Simulation summary

compound	symmetry	theory	volume per atom [Å³/atom]
tetragonal CdSe5Sn4	I4/mmm	HSE12s	26.7